LiMo3S6 (space group P-3m1, #164) (under 1.5 GPa pressure) was studied in PBE+D3(BJ), where its mean density of states in a window of roughly ±0.2 eV centred on EF equals 0.544 states/eV per atom. Within DFT-PBE, Ga2Al3As5 (space group I-4m2) (-1.6% biaxial strain in the (001) plane) (remark: doubtful) is found to have an average high-frequency dielectric constant of 11.26 and a polarization-averaged long-wavelength refractive index of 3.356. MnFePt2 (space group I-4m2) (-0.5% uniaxial strain along [001]) was studied in DFT-PBE, where its unit-cell edge length a equals 3.782 angstrom, its length of lattice vector c equals 7.976 angstrom, its density equals 14.58 g/cm^3, its avg. NN distance rNN equals 2.674 angstrom, its shortest center-to-vertex distance in the Mn coordination polyhedron equals 2.674 angstrom and its longest Mn–neighbour distance in the first coordination sphere equals 2.748 angstrom. ZnSnPAs (space group I212121, #24) was studied in DFT-PBEsol, where its theoretical minimum direct band gap equals 0.308 eV. AgPb (space group Pm-3m, #221) was studied in DFT-PBE, where its compression modulus equals 54 GPa. Within DFT-PBEsol, Pb2SnGe (space group P-4m2) is found to have a formation energy per atom of 0.25 eV atom⁻¹. Within PBE+D3(BJ), WPtS4 (space group P-6m2, #187) is found to have a mean density of states in a window of roughly ±0.2 eV centred on EF of 0.521 states/eV per atom. Within DFT-PBE, CuTaO3 (space group R-3c) is found to have a compression modulus of 208 GPa.